Simulation summary

tantalum germanide Ta5Ge3 [#140], temp. 300 K by DFT-r2SCAN => wavenumber below which vibrational modes carry 50% of the heat current 68 cm^-1, wavenumber below which vibrational modes carry 90% of the heat current 165 cm^-1
PrAgPb intermetallic [#186] by DFT-HSE06 => thermopower of the undoped material at room temperature assuming DOS-proportional scattering 31 μV K⁻¹, thermopower of the undoped material at 600 K assuming DOS-proportional scattering 65 μV K⁻¹, thermopower of the undoped material at 900 K assuming DOS-proportional scattering 60 μV K⁻¹